According to PET-OMat-S (machine-learned potential), AlInYN3 (space group P4mm, tetragonal) has a lowest optical phonon at the zone centre (negative if imaginary) of -306.3 cm⁻¹.
According to PET-OMAD-S (machine-learned potential), CdSr3 (space group Fm-3m, cubic) has a lowest optical phonon at the zone centre (negative if imaginary) of 43.84 cm⁻¹.
According to rev-vdW-DF2, Ca2Rb2Cl5Br (space group Cmmm, orthorhombic) (using the Cs2Ca2Cl5Br cell parameters) has a lowest optical phonon at the zone centre (negative if imaginary) of -45.66 cm⁻¹.
At the GFN1-xTB (tight binding) level, PbGe7 (space group I-42m, tetragonal) shows a lowest optical phonon at the zone centre (negative if imaginary) of 46.27 cm⁻¹.
According to GGA-PBE, AgCu2Ni (space group P4/mmm, tetragonal) has a lowest optical phonon at the zone centre (negative if imaginary) of 117.8 cm⁻¹.
At the MACE-MPA-0+D3(BJ) (machine-learned potential) level, sodium hexafluoroindate (space group Fm-3m, cubic) shows a lowest optical phonon at the zone centre (negative if imaginary) of -133.3 cm⁻¹.
According to GGA-PBEsol, WO2 (space group P42/mnm) (on the lattice of SnO2) has a lowest optical phonon at the zone centre (negative if imaginary) of -368.0 cm⁻¹.
At the DFT-LDA level, a nanosheet of boron nitride (uniaxial Δa/a_0 = +2.4% at fixed transverse dimensions, with a the shortest lattice vector) shows a lowest optical phonon at the zone centre (negative if imaginary) of 824.4 cm⁻¹.
According to PET-OMat-S (machine-learned potential), InAg2Au2 (space group P3m1, trigonal) has a lowest optical phonon at the zone centre (negative if imaginary) of 19.38 cm⁻¹.
According to GGA-PBEsol, zinc-blende GaSb (space group F-43m) (-2% biaxial strain in the (001) plane) has a lowest optical phonon at the zone centre (negative if imaginary) of 228.8 cm⁻¹.
At the PET-OMAD-S (machine-learned potential) level, Ti2SiGe (space group P2/m, monoclinic) (biaxial ε_∥ = +1.5%, (001) plane) shows a lowest optical phonon at the zone centre (negative if imaginary) of 109.5 cm⁻¹.
At the MACE-MPA-0 (machine-learned potential) level, GaInAg2O4 (space group P2/m, monoclinic) shows a lowest optical phonon at the zone centre (negative if imaginary) of 68.25 cm⁻¹.